Simulation summary

* ordered GaP₀.₇₅As₀.₂₅ (R3m), cadmium dopant on a gallium site (site 6 of 8), 1 in every 24 substituted: r2SCAN ΔE_sub 1.56 eV
* Ba5Bi2OTe (P4/mmm), P substituting for Te, 1 in 4: r2SCAN+SOC (remark: doubtful: it includes the strain energy of another functional's geometry) ΔE_sub 1.71 eV
* NbIr (P4/mmm), Be substituting for Ir, 1 in 16: r2SCAN ΔE_sub 1.24 eV
* V₅MnSi₂ (P4̄m2), nickel dopant on a silicon site, 1 in every 8 substituted: r2SCAN ΔE_sub 2.14 eV
* BaSbGaS₄ (P2₁/m), cadmium dopant on a gallium site, 1 in every 4 substituted: PBEsol ΔE_sub 1.99 eV
* Sr2CaAg2Al7 (C2/m), Zn substituting for Al (6-fold site), 1 in 21: PBEsol ΔE_sub 0.20 eV
* AgCuHgGeS₄ (I4̄), phosphorus dopant on a sulfur site, 1 in every 16 substituted: PBEsol ΔE_sub 1.00 eV
* Mg₃In (P6₃/mmc), tin dopant on an indium site, 1 in every 12 substituted: r2SCAN (remark: doubtful) ΔE_sub 0.01 eV
* Sc₅CSe₄ (I4/m), iodine dopant on a selenium site, 1 in every 12 substituted: r2SCAN ΔE_sub 2.60 eV
* TiSnS2Se2 (P-3m1), Nb substituting for Ti, 1 in 4: MS1 (remark: doubtful: it includes the strain energy of another functional's geometry) ΔE_sub 1.32 eV
* CoNi₃Al₄ (P4/mmm), iron dopant on a cobalt site, 1 in every 8 substituted: MACE-MPA-0 (machine-learned potential) ΔE_sub 0.34 eV
* Ti₅Cu (Cmmm), nickel dopant on a copper site, 1 in every 6 substituted: PBEsol ΔE_sub -0.33 eV
* Ga₆AlAs₅Sb₂ (P1), selenium dopant on an antimony site (next to 3 Al and 1 Ga), 1 in every 6 substituted: PET-OMAD-S (machine-learned potential) ΔE_sub -1.15 eV
* Ga₃AlP₂As₂ (Amm2), silicon dopant on an arsenic site, 1 in every 8 substituted: r2SCAN+rVV10+SOC (remark: doubtful: it includes the strain energy of another functional's geometry) ΔE_sub 1.92 eV
* M'-yttrium orthotantalate, ruthenium dopant on a tantalum site, 1 in every 4 substituted: LDA (remark: doubtful: it includes the strain energy of another functional's geometry) ΔE_sub 8.21 eV
* thortveitite-type indium digermanate (C2/m), ruthenium dopant on an indium site, 1 in every 6 substituted: r2SCAN ΔE_sub 3.38 eV
* Ta₂W₅ (R3̄m), molybdenum dopant on a tungsten site (next to 4 Ta and 4 W), 1 in every 20 substituted: r2SCAN+SOC (remark: doubtful: it includes the strain energy of another functional's geometry) ΔE_sub -0.11 eV
* Y₃Ag₃Si₂Ge (P31m), arsenic dopant on a silicon site, 1 in every 6 substituted: PET-MAD-S 1.6 (machine-learned potential) ΔE_sub -1.06 eV
* A15 elemental chromium, molybdenum at a substitutional site (14-fold site), 1 in every 32 substituted: HSE06 ΔE_sub 0.49 eV
* Sc₃GeN₂ (P6₃/mmc), oxygen dopant on a nitrogen site, 1 in every 12 substituted: r2SCAN+D3(BJ)-ATM (remark: doubtful: it includes the strain energy of another functional's geometry) ΔE_sub -2.24 eV
* YNbN₂ (P6₃/mmc), tantalum dopant on a niobium site, 1 in every 8 substituted: r2SCAN ΔE_sub 0.03 eV
* platinum monoboride (R3̄m), chlorine dopant on a boron site, 1 in every 14 substituted: r2SCAN ΔE_sub 3.49 eV
* LaZnIn (P6₃mc), cadmium dopant on a zinc site, 1 in every 8 substituted: PBEsol ΔE_sub -0.03 eV
* TlCoB2O6 (R-3), Ni substituting for Co, 1 in 4: r2SCAN (remark: doubtful: the cells may be in different spin or electronic states, so their differences needn't come from the stated change) ΔE_sub 2.22 eV